First-principles data

Crystal & Symmetry & Case & Functional & Remark & Result \\
\hline
wurtzite aluminium nitride & P6$_{3}$mc & phosphorus interstitial defect (P$_{\mathrm{i}}$), charge +5, no free-carrier scattering, 1e20 defects/cm³, 300 K, relaxation-time approximation & r2SCAN + T-matrix and Boltzmann transport & this method missed its lab check on dopants that give free carriers; the defect's scattering is probably a little low; its structure depends on the supercell's size & phonon frequency (below which 50% of the heat is carried) 2.8 THz; phonon mean free path (below which 50% of the heat is carried) 990 nm \\
α-cristobalite SiO2(101) with 4.9 single silanols per nm² & - & band of the bend of OH bonded to Ru and Si (mixed with the rock of CH3 bonded to C; one mode per cell) at the reacting site after the step O-H* + Ru(EtCp)(dmpd) → O-Ru(dmpd)* + EtCpH (dmpd = 2,4-dimethylpentadienyl), 1.6 nm² cell & r2SCAN+rVV10 & the product may have lower forms & share of the named motion in the band 49 % \\
quartz-type germanium oxide & - & diffusion of interstitial zirconium, path: the lowest for long-range travel along one line, charge +4 & DFT-r2SCAN & not checked against measurements & migration barrier 0.92 eV \\
CHOH adsorbed on Ru(10-15) precovered with 1.8 PhEt per nm² & - & 1.69 nm² cell, PhEt: ethylbenzene & RPBE//rev-vdW-DF2 & the same calculation in rev-vdW-DF2 missed its lab check on clean surfaces; the clean surface's cell may differ in width & change in adsorption energy from the clean surface (positive if weaker) 0.20 eV \\
atomic O adsorbed on Mo(110) precovered with 1.1 PhMe per nm² & - & 1.75 nm² cell & r2SCAN+rVV10//rev-vdW-DF2 & the same calculation in rev-vdW-DF2 missed its lab check on clean surfaces & formation energy (against H2O(g) and H2(g)) -1.93 eV \\
β-Si$_{3}$N$_{4}$(10$\bar{1}$0) with 4.5 NH$_{2}$ and 4.5 NH per nm², after Br-for-NH$_{2}$ exchange at 3.0 per nm² & - & 1.32 nm² cell & r2SCAN+rVV10 & from a provisional projection & mean ICOHP of the intact back bonds to N before the modification (surface Si bonded to 1 Br of the added atoms) -8.15 eV; mean ICOHP of the intact back bonds to N after the modification (surface Si bonded to 1 Br of the added atoms) -8.14 eV \\
monoclinic zirconium oxide & P2$_{1}$/c & substitutional gold on the zirconium site (AuZr), charge -3, atom: Zr with 7 O at 1.97 to 2.39 Å and 1 Au at 2.84 Å, 2.8 Å from the defect & HSE06 ΔSCF on r2SCAN geometries & such values missed their lab check, which had only other elements & core-level Zr 3d binding-energy shift (relative to the perfect crystal) -0.68 eV \\
Σ3 symmetric tilt grain boundary with (111) boundary plane and [1$\bar{1}$0] tilt axis in CsCl-type RuAl & - & pulled along its normal at 0 K with the lateral lattice held, 28-site bicrystal 4.2 Å across at its narrowest with boundaries 12 Å apart & DFT-PBEsol & not checked against measurements & change in the ideal tensile strength from the perfect crystal's (that being pulled the same way in its smallest cell) -10.0 % \\
amorphous Ga-Zn oxide (Ga:Zn = 2:1) & - & O atom (bonded to 2 Ga and 1 Zn; 2.62 Å from the defect) at an O vacancy holding one H (charge -1; as H on metal; the missing O was bonded to 2 Ga and 1 Zn; nearest metals Ga at 1.4 Å, Zn at 1.8 Å, Ga at 2.2 Å, Ga at 3.1 Å and Ga at 3.2 Å) & LAK on r2SCAN geometries & such values missed their lab check; a learned potential made the glass; metals trap two of the electrons & quadrupole coupling C_Q of ¹⁷O 4.01 MHz \\
Ti$_{5}$Si$_{3}$(0001) slab with one Ag atom substituted at the Ti site 0.2 Å below its Si/Ti-terminated surface & - & - & RPBE on rescaled rev-vdW-DF2 geometries & the same calculation in rev-vdW-DF2 missed its lab check on pure metals; reference state: not fully relaxed & segregation energy (from the like site 5.1 Å deep, negative if this site is favored) -1.28 eV \\
theta-aluminium oxide & - & silicon-silicon pair (SiAl–SiAl), charge -1, spin 1/2, on the Al site with 4 O at a mean 1.77 Å and the Al site with 6 O at a mean 1.93 Å, about Cs symmetry, nucleus: Al with 6 O at 1.82 to 2.05 Å, 4.78 Å from the atom with the most spin & DFT-HSE06 & this charge is never the stable one; the isotropic part lacks core polarization & isotropic ²⁷Al hyperfine coupling a 35.1 MHz; axial ²⁷Al hyperfine coupling b (A∥ = a + 2b) 1.77 MHz \\
uncovered (10$\bar{1}$0) surface of hexagonal wurtzite-type ZnO & - & ordered monolayer of the carboxylic acid C9H18O2 (R-COOH → RCOO* + H*, R = octyl, H* on a surface anion), 2.98 molecules per nm², 1 per cell & r2SCAN+rVV10 on rev-vdW-DF2 geometries & this kind of calculation missed its lab check; such changes were mostly too negative & change in work function on coating (the step in the vacuum level, with no band bending) -0.73 eV \\
cyclo[CH(SiI3)CHCHCHCH] adsorbed on Si-terminated HfSi(210) (axes b < c < a) & - & - & rev-vdW-DF2 & - & shortest bond from adsorbate Si to surface Si 2.44 Å; shortest bond from adsorbate I to surface Hf 2.92 Å; shortest bond from adsorbate C to surface Hf 2.62 Å; longest I-Si bond length within the adsorbate 2.93 Å; Si-C bond length within the adsorbate 1.99 Å; longest C-C bond length within the adsorbate 1.50 Å \\
monoclinic gallia & - & beryllium-indium pair (BeGa–InGa), charge 0, spin 1/2, on the Ga site with 4 O at a mean 1.84 Å and the Ga site with 6 O at a mean 2.00 Å, about C1 symmetry, nucleus: Be with 4 O at 1.61 to 1.84 Å, part of the defect, 1.84 Å from the atom with the most spin & DFT-HSE06 & - & isotropic ⁹Be hyperfine coupling a 2.91 MHz; axial ⁹Be hyperfine coupling b (A∥ = a + 2b) -1.19 MHz; quadrupole coupling eQVzz/h of ⁹Be 1.05 MHz; field-gradient asymmetry η 0.11; net spin on the atom (in its Voronoi cell) -0.007 electrons; net s spin on the atom (in its PAW sphere) -0.002 electrons \\
amorphous HfO$_{2}$/amorphous In$_{2}$O$_{3}$ heterostructure & - & O atom (bonded to 1 O at 1.42 Å and 2 In at 2.20 to 2.22 Å; 3.6 Å from the defect's centre; 3.1 Å into the amorphous In2O3 from the interface) at an In vacancy with added 3 H (charge +6; 3.0 Å into the amorphous In2O3 from the interface) in a stack & DFT-HSE06 & one small model of the interface; includes a wider rearrangement of the stack; an unsure alignment & intrinsic-atomic-orbital (IAO) charge of O (ground state) -0.41 e \\
non-crystalline In-Zn oxide of metal composition In:Zn = 1:3 & - & O atom (bonded to 1 In and 3 Zn; 3.27 Å from the defect) at interstitial H (charge +1; as a hydroxyl; nearest metals Zn at 2.2 Å, Zn at 2.3 Å, Zn at 2.5 Å, Zn at 2.7 Å and Zn at 2.7 Å) & LAK on r2SCAN geometries & such values missed their lab check; a learned potential made the glass & quadrupole coupling C_Q of ¹⁷O -2.10 MHz \\
initially bare ZrN(100), after replacing 9.5 N per nm² by O & - & removal of one surface atom as ZrO2(g), 0.84 nm² cell & RPBE//r2SCAN+rVV10 & not checked against measurements; an upper bound & removal energy (at the easiest site found, with any ligands taken from the surface) 7.09 eV \\
fluorinated rutile TiO2(110), with 5.2 terminal F and 5.2 bridging F per nm² & - & etch step *TiF + HF(g) → *TiF-F + H (on 1 O) (HF splitting its H-F bond), 1.15 nm² cell & HSE06-D3(BJ)//r2SCAN+rVV10 & not checked against measurements; an adsorbed atom ends beneath the surface; other bonds change too; sensitive to the slab's thickness; the surface is metastable, as it has a lower form & energy of the same dissociation (from the separated reactants to its lowest product found, which may be bonded otherwise than in the equation) 0.33 eV \\
interstitial hydrogen in amorphous indium zinc oxide (In:Zn = 1:5) & - & mean over 15 sites with 3 Zn around the hydroxyl's O & DFT-HSE06 & a learned potential made the glass; not checked against measurements & lowest single-hop barrier (charge +1, the proton moves to another O) 0.60 eV \\
single B atom adsorbed on W(110) & - & - & r2SCAN+rVV10 & - & distance to the nearest W atom (at the easiest hop's saddle) 2.06 Å; height above the clean surface's outermost atom (at the easiest hop's saddle) 1.46 Å; Bader charge (at the easiest hop's saddle) -0.60 e; magnitude of its Hirshfeld spin moment (at the easiest hop's saddle) 0.00 μB \\
hexagonal La2O3 & P-3m1 & C on O's site, net spin 2 μB at charge 0 and 1 μB at charge -1 & HISS & the host also self-traps holes; such values missed their lab check & vertical emission energy if radiative (hole capture at charge -1) 2.92 eV; vertical photoionization energy (hole release from charge 0) 4.48 eV \\
the reaction HCHO* → CH2* + O* on Al-terminated D023-ZrAl3(110) & - & - & rev-vdW-DF2 & this method missed its lab check & activation barrier from the adsorbed reactant 0.54 eV; energy of the transition state relative to the gas-phase reactant -1.30 eV \\
interstitial O near the interface of monoclinic HfO2(001) on amorphous SiO2 & - & 5.5 Å into the amorphous SiO2 from interface 1, bonded to 1 O at charge +2, bonded to 2 Si at charge -2 & TASK & one site in one model; a metastable level in HSE06; includes a wider rearrangement of the stack; the defect moves or rebonds away from this site; its depth differs with its charge; the same calculation in HSE06 missed its lab check & transition level above valence band of monoclinic HfO2 (+2/+1) 3.00 eV; transition level above valence band of monoclinic HfO2 (0/-1) 3.01 eV \\
amorphous Ga-Zn oxide (Ga:Zn = 1:5) & - & hydroxyl's O at interstitial H (charge -1; with two electrons trapped on metals) & LAK on r2SCAN geometries & such values missed their lab check; a learned potential made the glass; some sites may ionize in a larger cell; most sites include a lasting rearrangement of the glass; most sites are probably less stable than at charge +1 & size of the quadrupole coupling C_Q of ¹⁷O (mean over 30 sites) 5.55 MHz; size of the quadrupole coupling C_Q of ¹⁷O (lowest of 30 sites) 2.81 MHz; size of the quadrupole coupling C_Q of ¹⁷O (highest of 30 sites) 7.58 MHz; scatter (1σ) of the size of the quadrupole coupling C_Q of ¹⁷O (over 30 sites) 1.12 MHz; size of the quadrupole coupling C_Q of ¹⁷O (mean over the 5 sites where it's bonded to 1 Ga and 1 Zn) 6.11 MHz; size of the quadrupole coupling C_Q of ¹⁷O (mean over the 3 sites where it's bonded to 1 Ga and 2 Zn) 5.61 MHz \\
HfO$_{2}$($\bar{1}$11) (monoclinic, hydroxylated, terminal OH 2.3/nm², bridging OH 2.3/nm²) & - & band of the rock of CH3 bonded to Al and Hf (mixed with the rock of CH3 bonded to Al; 2 modes per cell) at the reacting site after the step O-H* + AlMe3 → O-AlMe2* + CH4, 1.3 nm² cell & r2SCAN+rVV10 & the product may have lower forms & share of the named motion in the band 53 % \\
amorphous In$_{2}$O$_{3}$ & - & In atom (bonded to 6 O; 3.37 Å from the defect) at an O vacancy (charge +2; the missing O was bonded to 3 In; nearest metals In at 2.0 Å, In at 2.1 Å, In at 2.2 Å, In at 3.4 Å and In at 3.6 Å) & DFT-r2SCAN & such values missed their lab check, which had only other elements; a learned potential made the glass & quadrupole coupling C_Q of ¹¹⁵In -233 MHz; field-gradient asymmetry η 0.87 \\
surface reaction Ni(CH$_{2}$CHCH$_{2}$)$_{2}$(ads) → Ni(CH$_{2}$CHCH$_{2}$)(CH$_{2}$CHCH)(ads) + H(ads) on Ni/Si-terminated NiSi(111) with 2.6 Si adatoms per nm² & - & 1.16 nm² cell & harmonic transition-state theory on r2SCAN+rVV10//rev-vdW-DF2 & the same calculation in rev-vdW-DF2 missed its lab check on clean surfaces' barriers; the barrier may be too low, as DFT didn't follow the whole path; may be too fast, as any rise to the separated fragments isn't counted & log10 of the forward rate constant in s⁻¹ (200 °C) -0.6; log10 of the forward rate constant in s⁻¹ (300 °C) 1.7; log10 of the forward rate constant in s⁻¹ (400 °C) 3.4; log10 of the reaction probability per collision from the gas (300 °C) 0.0 \\
the reaction CCHCHCO* → CHCHC* + CO* on Ir(100) & - & - & r2SCAN+rVV10//rev-vdW-DF2 & the same calculation in rev-vdW-DF2 missed its lab check & activation barrier from the adsorbed reactant 0.75 eV \\
the second intermediate in the aqueous cleavage of the Si-Si bond of SiF3-SiH2PH2 (a cluster model of phosphorus-doped silicon) by OH⁻ & - & 3 further explicit waters, etchant at 1 mol/L, associative path; at this point: with the bond broken and a new group on the center & B3LYP-D4/C-PCM & - & Si-Si distance (bond to the leaving group) 5.248 Å; Si-O distance (new bond) 1.574 Å; angle between the new bond and the bond to the leaving group 90 degrees \\
amorphous In-Ga oxide (In:Ga = 1:1) & - & In atom (bonded to 6 O; 2.86 Å from the defect) at an O vacancy holding two H (charge +2; as one H on metal and a hydroxyl; the missing O was bonded to 2 In and 2 Ga; nearest metals Ga at 2.0 Å, In at 2.3 Å, Ga at 2.3 Å, In at 3.0 Å and In at 3.3 Å) & LAK on r2SCAN geometries & such values missed their lab check, which had only other elements; a learned potential made the glass & quadrupole coupling C_Q of ¹¹⁵In 107 MHz \\
the reaction Al(N(CH3)2)(iPr-amd)* → Al(N(CH3)2)* + iPr-amd* on Al-terminated NiAl(100) & - & iPr-amd: N,N'-diisopropylacetamidinate & r2SCAN+rVV10//rev-vdW-DF2 & this method puts whole depositions too far uphill & reaction energy (each species adsorbed separately) -0.60 eV \\
reaction Pt(CH3)2(CO)2* → Pt(CH3)(CO)2* + CH3* on Si-terminated PtSi(011) (axes b < a < c) precovered with 5.7 Cl per nm² & - & 1.58 nm² cell & harmonic transition-state theory on optB88-vdW//rev-vdW-DF2 & the same calculation in rev-vdW-DF2 missed its lab check on clean surfaces' barriers; may be too fast, as any rise to the separated fragments isn't counted & log10 of the reaction probability per collision from the gas (300 °C, if the layer doesn't block it) -17.5 \\